First-principles data

crystal, case, functional, remark, result
porous organosilica glass (SiCOH) with Me/Si = 2/3 (simulation cell: Si27C18O45H54), "one CH4 molecule, static geometry at the minimum-energy site of one simulation cell, centre 2.55 Å from the closest atom of the guest-free glass, closest contact H···H = 2.34 Å", r2SCAN+rVV10, the glass is a bond-switching model, rigid-host harmonic frequency ω of guest mode 7 (in descending order of frequency) 1320 cm-1; rigid-host harmonic frequency ω of guest mode 8 (in descending order of frequency) 1310 cm-1; rigid-host harmonic frequency ω of guest mode 9 (in descending order of frequency) 1310 cm-1; rigid-host harmonic frequency ω of guest mode 10 (in descending order of frequency) 220 cm-1; rigid-host harmonic frequency ω of guest mode 11 (in descending order of frequency) 180 cm-1; rigid-host harmonic frequency ω of guest mode 12 (in descending order of frequency) 150 cm-1
"amorphous Si46N32C26H28 (SiCN:H, [H] = 21 at.%)", "one CO molecule, site of lowest insertion energy in one supercell, nearest atom of the unperturbed glass 2.3 Å from its center, tightest contact O–H 2.40 Å, thermal motion neglected", r2SCAN+rVV10, "the glass is a bond-switching model; bonds of the glass change; for the intact gas, which may also react with the glass; counted from a lower form of the glass", "harmonic wavenumber ν̃ of the highest-frequency guest mode in a rigid glass matrix 2150 cm-1; harmonic vibrational frequency of the guest's 2nd highest mode with the glass atoms frozen 160 cm-1; ω_harm of the guest (3rd highest mode, fixed host) 110 cm-1; rigid-host harmonic frequency ω of guest mode 4 (in descending order of frequency) 90 cm-1; rigid-host harmonic frequency ω of guest mode 5 (in descending order of frequency) 60 cm-1; rigid-host harmonic frequency ω of guest mode 6 (in descending order of frequency) 50 cm-1"
phosphosilicate glass (PSG) with P:Si = 1:8 (Si32P4O74 model), "one NH3 molecule, site of lowest insertion energy in one supercell, nearest atom of the unperturbed glass 2.25 Å from its center, tightest contact N–Si 1.98 Å, thermal motion neglected", r2SCAN+rVV10, the glass is a bond-switching model, "harmonic wavenumber ν̃ of the highest-frequency guest mode in a rigid glass matrix 3530 cm-1; harmonic vibrational frequency of the guest's 2nd highest mode with the glass atoms frozen 3470 cm-1; ω_harm of the guest (3rd highest mode, fixed host) 3340 cm-1; rigid-host harmonic frequency ω of guest mode 4 (in descending order of frequency) 1660 cm-1; rigid-host harmonic frequency ω of guest mode 5 (in descending order of frequency) 1600 cm-1; rigid-host harmonic frequency ω of guest mode 6 (in descending order of frequency) 1320 cm-1"
"SiO2 (amorphous, Si:OH = 6:1, model formula Si36O75H6)", "one CH4 molecule, static geometry at the minimum-energy site of one simulation cell, centre 3.34 Å from the closest atom of the guest-free glass, closest contact H···H = 2.57 Å", r2SCAN+rVV10, the glass is a bond-switching model, "harmonic wavenumber ν̃ of the highest-frequency guest mode in a rigid glass matrix 3130 cm-1; harmonic vibrational frequency of the guest's 2nd highest mode with the glass atoms frozen 3120 cm-1; ω_harm of the guest (3rd highest mode, fixed host) 3120 cm-1; rigid-host harmonic frequency ω of guest mode 4 (in descending order of frequency) 3000 cm-1; rigid-host harmonic frequency ω of guest mode 5 (in descending order of frequency) 1540 cm-1; rigid-host harmonic frequency ω of guest mode 6 (in descending order of frequency) 1540 cm-1"
Si30C10O55H30 model of organosilicate glass (SiCOH) with a methyl-to-silicon ratio of 1:3, "one triplet O2 molecule, site of lowest insertion energy in one supercell, nearest atom of the unperturbed glass 2.93 Å from its center, tightest contact O–H 2.85 Å, thermal motion neglected", r2SCAN+rVV10, the glass is a bond-switching model; the search can miss sites where the gas takes an electron or reacts, "harmonic wavenumber ν̃ of the highest-frequency guest mode in a rigid glass matrix 1640 cm-1; harmonic vibrational frequency of the guest's 2nd highest mode with the glass atoms frozen 100 cm-1; ω_harm of the guest (3rd highest mode, fixed host) 70 cm-1; rigid-host harmonic frequency ω of guest mode 4 (in descending order of frequency) 50 cm-1; rigid-host harmonic frequency ω of guest mode 5 (in descending order of frequency) 50 cm-1; rigid-host harmonic frequency ω of guest mode 6 (in descending order of frequency) 30 cm-1"
hydrogenated amorphous silicon nitride (SiN:H) with 20% H (modelled as Si44N62H26), "one CO2 molecule, at one cell's lowest site, centred 1.85 Å from the nearest atom of the undisturbed glass, closest contact O to H 2.11 Å, at rest", r2SCAN+rVV10, "the glass is a bond-switching model; for the intact gas, which may also react with the glass", "harmonic wavenumber ν̃ of the highest-frequency guest mode in a rigid glass matrix 2410 cm-1; harmonic vibrational frequency of the guest's 2nd highest mode with the glass atoms frozen 1350 cm-1; ω_harm of the guest (3rd highest mode, fixed host) 610 cm-1; rigid-host harmonic frequency ω of guest mode 4 (in descending order of frequency) 460 cm-1; rigid-host harmonic frequency ω of guest mode 5 (in descending order of frequency) 270 cm-1; rigid-host harmonic frequency ω of guest mode 6 (in descending order of frequency) 220 cm-1"
amorphous AlN, "one H2 molecule, at one cell's lowest site, centred 2.04 Å from the nearest atom of the undisturbed glass, closest contact H to N 2.19 Å, at rest", r2SCAN+rVV10, "a learned potential made the glass; bonds of the glass change; for the intact gas, which may also react with the glass", "harmonic wavenumber ν̃ of the highest-frequency guest mode in a rigid glass matrix 4110 cm-1; harmonic vibrational frequency of the guest's 2nd highest mode with the glass atoms frozen 690 cm-1; ω_harm of the guest (3rd highest mode, fixed host) 650 cm-1; rigid-host harmonic frequency ω of guest mode 4 (in descending order of frequency) 570 cm-1; rigid-host harmonic frequency ω of guest mode 5 (in descending order of frequency) 400 cm-1; rigid-host harmonic frequency ω of guest mode 6 (in descending order of frequency) 370 cm-1"
standard-density a-SiO2 network prepared by the bond-switch technique, "one H2O molecule, saddle point at a single cell's diffusion bottleneck, whose center is 2.47 Å from the closest atom of the guest-free glass, closest contact d(H–O) = 1.75 Å", r2SCAN+rVV10, the glass is a bond-switching model; a lower path may be missing, "harmonic wavenumber ν̃ of the highest-frequency guest mode in a rigid glass matrix 3810 cm-1; harmonic vibrational frequency of the guest's 2nd highest mode with the glass atoms frozen 3730 cm-1; ω_harm of the guest (3rd highest mode, fixed host) 1640 cm-1; rigid-host harmonic frequency ω of guest mode 4 (in descending order of frequency) 510 cm-1; rigid-host harmonic frequency ω of guest mode 5 (in descending order of frequency) 420 cm-1; rigid-host harmonic frequency ω of guest mode 6 (in descending order of frequency) 330 cm-1"
hydrogenated amorphous silicon carbide (SiC:H) with 42% H (modelled as Si40C44H60), "one CH4 molecule, at one cell's bottleneck, centred 1.55 Å from the nearest atom of the undisturbed glass, closest contact H to H 1.59 Å, at the transition state", r2SCAN+rVV10, the glass is a bond-switching model, "harmonic wavenumber ν̃ of the highest-frequency guest mode in a rigid glass matrix 3360 cm-1; harmonic vibrational frequency of the guest's 2nd highest mode with the glass atoms frozen 3170 cm-1; ω_harm of the guest (3rd highest mode, fixed host) 3150 cm-1; rigid-host harmonic frequency ω of guest mode 4 (in descending order of frequency) 3030 cm-1; rigid-host harmonic frequency ω of guest mode 5 (in descending order of frequency) 1550 cm-1; rigid-host harmonic frequency ω of guest mode 6 (in descending order of frequency) 1530 cm-1"
hydrogenated a-C containing 36 atom % H (C96H54 supercell), "one Kr atom, site of lowest insertion energy in one supercell, nearest atom of the unperturbed glass 2.65 Å from its center, tightest contact Kr–H 2.71 Å, thermal motion neglected", r2SCAN+rVV10, the glass is a bond-switching model, "harmonic wavenumber ν̃ of the highest-frequency guest mode in a rigid glass matrix 90 cm-1; harmonic vibrational frequency of the guest's 2nd highest mode with the glass atoms frozen 60 cm-1; ω_harm of the guest (3rd highest mode, fixed host) 20 cm-1"
Si42C10O64 model of amorphous silicon oxycarbide containing 9 at.% carbon and no hydrogen, "one HF molecule, TS geometry, bottleneck site of one supercell, within a ring formed by 10 Si, 1 C and 9 O atoms, centred 2.41 Å from the closest atom of the undistorted network, shortest contact H···O = 1.63 Å", r2SCAN+rVV10, "the glass is a bond-switching model; for the intact gas, which may also react with the glass; one of the path's saddles is unconfirmed, so the barrier may be too low", "harmonic wavenumber ν̃ of the highest-frequency guest mode in a rigid glass matrix 3570 cm-1; harmonic vibrational frequency of the guest's 2nd highest mode with the glass atoms frozen 660 cm-1; ω_harm of the guest (3rd highest mode, fixed host) 640 cm-1; rigid-host harmonic frequency ω of guest mode 4 (in descending order of frequency) 280 cm-1; rigid-host harmonic frequency ω of guest mode 5 (in descending order of frequency) 170 cm-1"
borophosphosilicate glass with three B and two P to 14 Si (modelled as Si28B6P4O75), "one CO2 molecule, at one cell's bottleneck, in a ring of 4 Si, 1 B, 2 P and 7 O atoms, centred 1.7 Å from the nearest atom of the undisturbed glass, closest contact C to O 2.40 Å, at the transition state", r2SCAN+rVV10, the glass is a bond-switching model, "harmonic wavenumber ν̃ of the highest-frequency guest mode in a rigid glass matrix 2410 cm-1; harmonic vibrational frequency of the guest's 2nd highest mode with the glass atoms frozen 1350 cm-1; ω_harm of the guest (3rd highest mode, fixed host) 630 cm-1; rigid-host harmonic frequency ω of guest mode 4 (in descending order of frequency) 620 cm-1; rigid-host harmonic frequency ω of guest mode 5 (in descending order of frequency) 290 cm-1; rigid-host harmonic frequency ω of guest mode 6 (in descending order of frequency) 250 cm-1"
Al2O3 glass, "one H2O molecule, site of lowest insertion energy in one supercell, nearest atom of the unperturbed glass 1.59 Å from its center, tightest contact H–O 1.64 Å, thermal motion neglected", r2SCAN+rVV10, "a learned potential made the glass; bonds of the glass change; for the intact gas, which may also react with the glass", rigid-host harmonic frequency ω of guest mode 7 (in descending order of frequency) 490 cm-1; rigid-host harmonic frequency ω of guest mode 8 (in descending order of frequency) 290 cm-1; rigid-host harmonic frequency ω of guest mode 9 (in descending order of frequency) 280 cm-1
Si36F8O68 model of FSG (SiOF) containing 7 atom % F, "one NO molecule, site of lowest insertion energy in one supercell, nearest atom of the unperturbed glass 3.01 Å from its center, tightest contact N–F 2.92 Å, thermal motion neglected", r2SCAN+rVV10, the glass is a bond-switching model; the search can miss sites where the gas takes an electron or reacts, "harmonic wavenumber ν̃ of the highest-frequency guest mode in a rigid glass matrix 1970 cm-1; harmonic vibrational frequency of the guest's 2nd highest mode with the glass atoms frozen 130 cm-1; ω_harm of the guest (3rd highest mode, fixed host) 70 cm-1; rigid-host harmonic frequency ω of guest mode 4 (in descending order of frequency) 60 cm-1; rigid-host harmonic frequency ω of guest mode 5 (in descending order of frequency) 50 cm-1; rigid-host harmonic frequency ω of guest mode 6 (in descending order of frequency) 50 cm-1"
Si4O5N2 glass, "one H2 molecule, TS geometry, bottleneck site of one supercell, within a ring formed by 6 Si, 3 N and 3 O atoms, centred 2.02 Å from the closest atom of the undistorted network, shortest contact H···O = 2.31 Å", r2SCAN+rVV10, a learned potential made the glass, "harmonic wavenumber ν̃ of the highest-frequency guest mode in a rigid glass matrix 4420 cm-1; harmonic vibrational frequency of the guest's 2nd highest mode with the glass atoms frozen 760 cm-1; ω_harm of the guest (3rd highest mode, fixed host) 540 cm-1; rigid-host harmonic frequency ω of guest mode 4 (in descending order of frequency) 450 cm-1; rigid-host harmonic frequency ω of guest mode 5 (in descending order of frequency) 320 cm-1"
TiSi2O6 glass, "one H2 molecule, site of lowest insertion energy in one supercell, nearest atom of the unperturbed glass 2.84 Å from its center, tightest contact H–O 2.82 Å, thermal motion neglected", r2SCAN+rVV10, a learned potential made the glass; bonds of the glass change; counted from a lower form of the glass, "harmonic wavenumber ν̃ of the highest-frequency guest mode in a rigid glass matrix 4360 cm-1; harmonic vibrational frequency of the guest's 2nd highest mode with the glass atoms frozen 220 cm-1; ω_harm of the guest (3rd highest mode, fixed host) 190 cm-1; rigid-host harmonic frequency ω of guest mode 4 (in descending order of frequency) 150 cm-1; rigid-host harmonic frequency ω of guest mode 5 (in descending order of frequency) 120 cm-1"
amorphous SiBCN with 8% H (modelled as Si28B24N54C8H10), "one CO2 molecule, at one cell's bottleneck, in a ring of 5 Si, 4 B, 1 C and 8 N atoms, centred 1.32 Å from the nearest atom of the undisturbed glass, closest contact O to H 2.04 Å, at the transition state", r2SCAN+rVV10, "the glass is a bond-switching model; for the intact gas, which may also react with the glass", rigid-host harmonic frequency ω of guest mode 7 (in descending order of frequency) 160 cm-1; rigid-host harmonic frequency ω of guest mode 8 (in descending order of frequency) 90 cm-1
a-SiOCN containing 11 at.% H (Si40O40N18C10H14 cell), "one triplet O2 molecule, at one cell's bottleneck, in a ring of 9 Si, 2 C, 4 N and 3 O atoms, centred 1.97 Å from the nearest atom of the undisturbed glass, closest contact O to H 2.37 Å, at the transition state", r2SCAN+rVV10, the glass is a bond-switching model; the search can miss sites where the gas takes an electron or reacts, "harmonic wavenumber ν̃ of the highest-frequency guest mode in a rigid glass matrix 1570 cm-1; harmonic vibrational frequency of the guest's 2nd highest mode with the glass atoms frozen 260 cm-1; ω_harm of the guest (3rd highest mode, fixed host) 240 cm-1; rigid-host harmonic frequency ω of guest mode 4 (in descending order of frequency) 160 cm-1; rigid-host harmonic frequency ω of guest mode 5 (in descending order of frequency) 110 cm-1"
OSG network (SiCOH) of composition Si22C22O33H66 with as many CH3 groups as silicon atoms, "one N2 molecule, site of lowest insertion energy in one supercell, nearest atom of the unperturbed glass 2.16 Å from its center, tightest contact N–H 2.58 Å, thermal motion neglected", r2SCAN+rVV10, the glass is a bond-switching model, "harmonic wavenumber ν̃ of the highest-frequency guest mode in a rigid glass matrix 2490 cm-1; harmonic vibrational frequency of the guest's 2nd highest mode with the glass atoms frozen 110 cm-1; ω_harm of the guest (3rd highest mode, fixed host) 100 cm-1; rigid-host harmonic frequency ω of guest mode 4 (in descending order of frequency) 90 cm-1; rigid-host harmonic frequency ω of guest mode 5 (in descending order of frequency) 70 cm-1; rigid-host harmonic frequency ω of guest mode 6 (in descending order of frequency) 50 cm-1"
hydrogenated amorphous silicon carbonitride (SiCN:H) with 39% H (modelled as Si36N22C28H54), "one Ne atom, at one cell's bottleneck, centred 2 Å from the nearest atom of the undisturbed glass, closest contact Ne to H 2.13 Å, at the transition state", r2SCAN+rVV10, the glass is a bond-switching model, harmonic wavenumber ν̃ of the highest-frequency guest mode in a rigid glass matrix 190 cm-1; harmonic vibrational frequency of the guest's 2nd highest mode with the glass atoms frozen 120 cm-1
"amorphous silicon nitride with excess silicon and 13 at.% incorporated H (SiN:H, simulated as Si52N56H16)", "one H2O molecule, site of lowest insertion energy in one supercell, nearest atom of the unperturbed glass 2.16 Å from its center, tightest contact H–N 1.86 Å, thermal motion neglected", r2SCAN+rVV10, "the glass is a bond-switching model; for the intact gas, which may also react with the glass", "harmonic wavenumber ν̃ of the highest-frequency guest mode in a rigid glass matrix 3740 cm-1; harmonic vibrational frequency of the guest's 2nd highest mode with the glass atoms frozen 3380 cm-1; ω_harm of the guest (3rd highest mode, fixed host) 1610 cm-1; rigid-host harmonic frequency ω of guest mode 4 (in descending order of frequency) 700 cm-1; rigid-host harmonic frequency ω of guest mode 5 (in descending order of frequency) 490 cm-1; rigid-host harmonic frequency ω of guest mode 6 (in descending order of frequency) 340 cm-1"
organosilicate glass (SiCOH) with CH2 as a quarter of its bridges (modelled as Si32C16O48H32), "one Ar atom, at one cell's lowest site, centred 2.75 Å from the nearest atom of the undisturbed glass, closest contact Ar to H 2.84 Å, at rest", r2SCAN+rVV10, the glass is a bond-switching model, "harmonic wavenumber ν̃ of the highest-frequency guest mode in a rigid glass matrix 60 cm-1; harmonic vibrational frequency of the guest's 2nd highest mode with the glass atoms frozen 50 cm-1; ω_harm of the guest (3rd highest mode, fixed host) 20 cm-1"
Ga2O3 glass, "one H2O molecule, saddle point at a single cell's diffusion bottleneck, whose center is 1.86 Å from the closest atom of the guest-free glass, closest contact d(H–O) = 1.37 Å", r2SCAN+rVV10, "a learned potential made the glass; for the intact gas, which may also react with the glass; the gas reacts beyond the saddle; one of the path's saddles is unconfirmed, so the barrier may be too low", "harmonic wavenumber ν̃ of the highest-frequency guest mode in a rigid glass matrix 3350 cm-1; harmonic vibrational frequency of the guest's 2nd highest mode with the glass atoms frozen 2420 cm-1; ω_harm of the guest (3rd highest mode, fixed host) 1700 cm-1; rigid-host harmonic frequency ω of guest mode 4 (in descending order of frequency) 1170 cm-1; rigid-host harmonic frequency ω of guest mode 5 (in descending order of frequency) 950 cm-1; rigid-host harmonic frequency ω of guest mode 6 (in descending order of frequency) 740 cm-1"
hydrogenated amorphous Si network (H12Si108) in which 10% of the atoms are H, "one NO molecule, saddle point at a single cell's diffusion bottleneck, whose center is 1.35 Å from the closest atom of the guest-free glass, closest contact d(O–H) = 2.09 Å", r2SCAN+rVV10, "a learned potential made the glass; the search can miss sites where the gas takes an electron or reacts; for the intact gas, which may also react with the glass; the gas reacts beyond the saddle", "harmonic wavenumber ν̃ of the highest-frequency guest mode in a rigid glass matrix 1790 cm-1; harmonic vibrational frequency of the guest's 2nd highest mode with the glass atoms frozen 270 cm-1; ω_harm of the guest (3rd highest mode, fixed host) 190 cm-1; rigid-host harmonic frequency ω of guest mode 4 (in descending order of frequency) 160 cm-1; rigid-host harmonic frequency ω of guest mode 5 (in descending order of frequency) 150 cm-1"
amorphous Al3O3N, "one He atom, at one cell's bottleneck, in a ring of 5 Al, 1 N and 4 O atoms, centred 1.67 Å from the nearest atom of the undisturbed glass, closest contact He to O 1.93 Å, at the transition state", r2SCAN+rVV10, a learned potential made the glass, harmonic wavenumber ν̃ of the highest-frequency guest mode in a rigid glass matrix 930 cm-1; harmonic vibrational frequency of the guest's 2nd highest mode with the glass atoms frozen 530 cm-1
Nb2O5 glass, "one Ar atom, site of lowest insertion energy in one supercell, nearest atom of the unperturbed glass 2.72 Å from its center, tightest contact Ar–O 2.87 Å, thermal motion neglected", r2SCAN+rVV10, a learned potential made the glass, "harmonic wavenumber ν̃ of the highest-frequency guest mode in a rigid glass matrix 160 cm-1; harmonic vibrational frequency of the guest's 2nd highest mode with the glass atoms frozen 130 cm-1; ω_harm of the guest (3rd highest mode, fixed host) 90 cm-1"
Si3N4 glass, "one Ne atom, guest at the saddle point in one glass model's migration bottleneck, inside a ring with 5 Si and 5 N members, centred 2.01 Å from the nearest atom before gas insertion, tightest contact Ne to N 2.23 Å", r2SCAN+rVV10, a learned potential made the glass, harmonic wavenumber ν̃ of the highest-frequency guest mode in a rigid glass matrix 490 cm-1; harmonic vibrational frequency of the guest's 2nd highest mode with the glass atoms frozen 340 cm-1
ZrO2 glass, "one He atom, site of lowest insertion energy in one supercell, nearest atom of the unperturbed glass 2.38 Å from its center, tightest contact He–O 2.45 Å, thermal motion neglected", r2SCAN+rVV10, a learned potential made the glass, "harmonic wavenumber ν̃ of the highest-frequency guest mode in a rigid glass matrix 380 cm-1; harmonic vibrational frequency of the guest's 2nd highest mode with the glass atoms frozen 270 cm-1; ω_harm of the guest (3rd highest mode, fixed host) 190 cm-1"
HfSiO4 glass, "one N2 molecule, saddle point at a single cell's diffusion bottleneck, whose center is 1.55 Å from the closest atom of the guest-free glass, closest contact d(N–O) = 2.42 Å", r2SCAN+rVV10, "a learned potential made the glass; bonds of the glass change; what the saddle joins is unconfirmed; the top is approximate, as no saddle converged", "harmonic wavenumber ν̃ of the highest-frequency guest mode in a rigid glass matrix 2460 cm-1; harmonic vibrational frequency of the guest's 2nd highest mode with the glass atoms frozen 340 cm-1; ω_harm of the guest (3rd highest mode, fixed host) 260 cm-1; rigid-host harmonic frequency ω of guest mode 4 (in descending order of frequency) 150 cm-1; rigid-host harmonic frequency ω of guest mode 5 (in descending order of frequency) 70 cm-1"
Ta2O5 glass, "one Ar atom, site of lowest insertion energy in one supercell, nearest atom of the unperturbed glass 2.35 Å from its center, tightest contact Ar–O 2.63 Å, thermal motion neglected", r2SCAN+rVV10, a learned potential made the glass, "harmonic wavenumber ν̃ of the highest-frequency guest mode in a rigid glass matrix 210 cm-1; harmonic vibrational frequency of the guest's 2nd highest mode with the glass atoms frozen 170 cm-1; ω_harm of the guest (3rd highest mode, fixed host) 120 cm-1"
Si2N2O glass, "one triplet O2 molecule, static geometry at the minimum-energy site of one simulation cell, centre 3.23 Å from the closest atom of the guest-free glass, closest contact O···O = 3.07 Å", r2SCAN+rVV10, a learned potential made the glass; the search can miss sites where the gas takes an electron or reacts, "harmonic wavenumber ν̃ of the highest-frequency guest mode in a rigid glass matrix 1620 cm-1; harmonic vibrational frequency of the guest's 2nd highest mode with the glass atoms frozen 110 cm-1; ω_harm of the guest (3rd highest mode, fixed host) 90 cm-1; rigid-host harmonic frequency ω of guest mode 4 (in descending order of frequency) 60 cm-1; rigid-host harmonic frequency ω of guest mode 5 (in descending order of frequency) 60 cm-1; rigid-host harmonic frequency ω of guest mode 6 (in descending order of frequency) 50 cm-1"
"amorphous Si40O70 (SiOₓ, x = 1.75)", "one Ar atom, site of lowest insertion energy in one supercell, nearest atom of the unperturbed glass 3.44 Å from its center, tightest contact Ar–O 3.44 Å, thermal motion neglected", r2SCAN+rVV10, the glass is a bond-switching model, "harmonic wavenumber ν̃ of the highest-frequency guest mode in a rigid glass matrix 50 cm-1; harmonic vibrational frequency of the guest's 2nd highest mode with the glass atoms frozen 40 cm-1; ω_harm of the guest (3rd highest mode, fixed host) 20 cm-1"